{"formula": "cubic GaSb (gallium antimonide)", "sg": "F-43m, cubic", "case": "Zn_Ga substitutional defect at a 30° Shockley partial with Sb core, Burgers vector 1/6⟨112⟩, line along ⟨110⟩, glide plane (111), core structure: glide set, with its core atoms paired along the line, one defect per 17.3 Å of line", "xc": "HSE06 on r2SCAN geometries", "remark": "the same calculation in r2SCAN missed its lab check in Si; includes the potential of a charged line, which depends on the cell; an electronic state is unsure", "defect–dislocation binding energy at E_F = E_V + 0.1 eV, positive for attraction [eV]": 0.29, "defect–dislocation binding energy at E_F = E_V + 0.65 eV, positive for attraction [eV]": 0.29}
{"formula": "cubic gallium(III) arsenide", "case": "gallium-on-arsenic antisite next to carbon incorporated on the arsenic sublattice (Ga_As–C_As), charge 0, spin 1/2, about Cs symmetry, nucleus: As with 4 Ga at 2.46 to 2.48 Å, 3.79 Å from the atom with the most spin, mean of 2 alike", "xc": "PBEsol on HSE06 geometries", "remark": "probably depends on the cell's size; the isotropic part lacks core polarization; in a test radical the isotropic part was over 25% off the all-electron value", "⁷⁵As isotropic hyperfine coupling constant a_iso [MHz]": 18.7, "⁷⁵As dipolar hyperfine coupling A_dip (A∥ = A_iso + 2A_dip) [MHz]": 9.60}
{"formula": "clean Al(111)", "case": "surface Al atom (bonded to 8 Al, and to O of the adsorbate; 0.3 Å above the adsorbate-free surface's top heavy atom; one of 2 alike) beside the adsorbed product of the step Cu(acac)2 → Cu(acac)* + acac*, coverage 0.91 per nm²", "xc": "PBEsol ΔSCF on r2SCAN+rVV10 geometries", "remark": "its lab check passed, but had no case like this; the product may have lower forms", "Al 2p3/2 binding energy (referenced to the Fermi level, calibrated to one measured line) [eV]": 73.13, "aluminum 2p3/2 core-electron binding energy shift (ΔCEBE) from the same level in the substrate [eV]": 0.49}
{"formula": "beta-Ga2O3", "sg": "C2/m", "case": "Ca on Ga's site next to In on Ga's site, charge +1, spin 1, on the Ga site with 6 O at a mean 2.00 Å and the Ga site with 6 O at a mean 2.00 Å, about C1 symmetry, nucleus: Ga with 4 O at 1.80 to 1.91 Å, 1.91 Å from the atom with the most spin", "xc": "HSE06", "remark": "the isotropic part lacks core polarization", "⁶⁹Ga isotropic hyperfine coupling [MHz]": -37.8, "dipolar hyperfine coupling T(⁶⁹Ga) (A∥ = A_iso + 2T) [MHz]": 0.94}
{"formula": "(101)-oriented alpha-cristobalite SiO2 with 4.9 Q3 Si-OH surface sites per nm²", "case": "band of the Si-O stretch of OH bonded to Si (mixed with the bend of OH bonded to Si; motion of the slab's own bonds; one mode per cell) at the reacting site before the step Hf-O-H* + Zr(NMe2)4 → Hf-O-Zr(NMe2)3* + HNMe2 (earlier: HfCl4 binds at O-H and loses Cl as HCl, then H2O replaces the grafted group's Cl with OH, releasing HCl (three times)), 1.6 nm² cell", "xc": "rev-vdW-DF2", "mean internuclear distance r of the bonds taking part in the stretch [Å]": 1.628}
{"formula": "4H-silicon carbide", "sg": "P6_3mc, hexagonal", "case": "magnesium incorporated on the silicon sublattice next to fluorine incorporated on the carbon sublattice (Mg_Si–F_C), 4H polytype, charge +1, on the Si site with 4 C at 1.88 to 1.89 Å and the C site with 4 Si at 1.88 to 1.90 Å, atom: Mg with 3 C at 2.05 to 2.07 Å and 1 F at 2.06 Å, part of the defect", "xc": "r²SCAN", "Mg Bader charge q (ground state) [e]": 1.58}
{"formula": "amorphous In-Ga-Zn-O (In:Ga:Zn = 4:2:3)", "case": "In atom (bonded to 6 O; 3.81 Å from the defect) at interstitial H (charge -1; as H on metal; nearest metals Zn at 1.6 Å, In at 2.0 Å, Zn at 2.7 Å, Zn at 2.8 Å and Zn at 3.1 Å)", "xc": "HSE06 on r2SCAN geometries", "remark": "such values missed their lab check, which had only other elements; a learned potential made the glass; usually not the lowest form at this charge; includes a lasting rearrangement of the glass", "¹¹⁵In nuclear quadrupole coupling constant (C_Q) [MHz]": 123}
{"formula": "reaction Al(CH3)2(Cp)* → Al(CH3)2* + (Cp)* on Al-terminated NiAl(100)", "xc": "r2SCAN+rVV10//rev-vdW-DF2", "remark": "this method puts whole depositions too far uphill; an adsorbate's ring lies on the surface, and has nearly left its metal", "ΔE_rxn (species adsorbed separately) [eV]": -0.73}
{"formula": "In2O3 in the amorphous state", "case": "O atom (bonded to 4 In; 2.87 Å from the defect) at an O vacancy (charge +2; the missing O was bonded to 4 In; nearest metals In at 2.1 Å, In at 2.3 Å, In at 2.6 Å, In at 2.7 Å and In at 3.3 Å)", "xc": "r²SCAN", "remark": "not checked against measurements; a learned potential made the glass; without the cell's charged background, about 0.2 eV higher per unit of positive charge; with the core hole its sign may differ", "initial-state chemical shift of the O 1s binding energy from its mean in the defect-free film [eV]": 0.28, "O 1s BE shift (initial state only, same atom, defective minus pristine) [eV]": 0.20}
{"formula": "Si3N4 (silicon nitride)", "case": "PKA on the N sublattice, β-Si3N4 structure, on a threefold axis, bonded to 3 Si, 182-atom cell at 0 K, kicked about 3° off [10-10], 6° from pointing at a bonded neighbour, on a line that passes 0.2 Å from the Si atom 1.7 Å ahead, one trajectory after a recoil of 46.9 eV", "xc": "r2SCAN molecular dynamics", "PKA displacement at t = 2.66 fs [Å]": 0.64, "PKA displacement at t = 3.6 fs [Å]": 0.79, "PKA displacement at t = 5.36 fs [Å]": 0.85, "PKA displacement at t = 8.2 fs [Å]": 0.68, "PKA displacement at t = 12.1 fs [Å]": 0.57, "PKA displacement at t = 17.09 fs [Å]": 0.58}
{"formula": "the reaction Ru(cymene)(chd)* → Ru(cymene)* + chd* on Ru(10-15) precovered with 0.6 cymene per nm²", "case": "1.69 nm² cell, chd: 1,3-cyclohexadiene, cymene: p-cymene", "xc": "RPBE//rev-vdW-DF2", "remark": "the barrier may be far too high, as the path may not begin at the reactant's lowest pose; the layer rearranges into a higher form than its reference, and a lower one may exist; close to its periodic image, so may depend on the cell's size; the search may have missed a lower arrangement of the layer", "apparent activation energy relative to the gas-phase reactant [eV]": 0.13, "ΔE_TS relative to the clean surface (gas-phase reference for both) [eV]": 1.96}
{"formula": "cubic CoFe (equiatomic iron-cobalt)", "sg": "Pm-3m, cubic", "case": "in tension along [100], other stresses relaxed", "xc": "PBEsol", "separation of the neighboring cobalt atoms pulled apart most under tensile loading to 11.2% strain [Å]": 3.117, "separation of the neighboring cobalt atoms pulled apart most under tensile loading to 12.5% strain [Å]": 3.152, "separation of the neighboring cobalt atoms pulled apart most under tensile loading to 13.1% strain [Å]": 3.170, "separation of the neighboring cobalt atoms pulled apart most under tensile loading to 13.8% strain [Å]": 3.187, "separation of the neighboring cobalt atoms pulled apart most under tensile loading to 15% strain [Å]": 3.222}
{"formula": "clean Ir(111)", "case": "O atom (bonded to C and Ir, and to Ir of the surface; one of 3 alike) of intact adsorbed Ir(acac)3, coverage 0.63 per nm²", "xc": "r2SCAN ΔSCF on r2SCAN+rVV10 geometries", "remark": "not checked against measurements", "core-level O 1s binding-energy shift (relative to O bonded to C and Ir in gaseous Ir(acac)3, after adding the adsorbate-free surface's work function) [eV]": -0.16, "initial-state part of the O 1s shift (relative to O bonded to C and Ir in gaseous Ir(acac)3, after adding the adsorbate-free surface's work function) [eV]": 2.23, "final-state (screening) part of the O 1s shift (relative to O bonded to C and Ir in gaseous Ir(acac)3, after adding the adsorbate-free surface's work function) [eV]": -2.39}
{"formula": "the reaction CH2NH* → CH2N* + H* on Al-terminated Ni2Al3(10-11)", "xc": "rev-vdW-DF2", "remark": "this method missed its lab check; the surface itself rearranges", "energy barrier for the surface reaction from the adsorbed initial state [eV]": 1.59, "apparent activation energy relative to the gas-phase reactant [eV]": -1.03}
{"formula": "reactant-side complex (gas-phase protolysis, MoBr4 + CH3OH → Mo(CH3O)Br3 + HBr)", "case": "triplet", "xc": "ωB97X-D3(BJ)", "ΔS(298 K, 1 bar) relative to separated reactants [J/(mol K)]": -143.1, "sum of Hirshfeld charges on the atoms of the first reactant [e]": -0.18, "net spin population on the first reactant fragment": 1.96}
{"formula": "Co adatom on pseudomorphic 2 ML Ni/Cu(111)", "xc": "PBEsol", "remark": "the added element's arrangement is assumed", "nearest-neighbour distance to Ni at the preferred adsorption site [Å]": 2.20, "height above the topmost atom of the clean surface at the most stable adsorption site [Å]": 1.55, "net Bader charge at the lowest-energy adsorption site [e]": 0.18, "unsigned Hirshfeld spin moment of the adatom in its ground-state adsorption site [Bohr magnetons]": 2.16, "E_hcp − E_fcc [eV]": -0.067}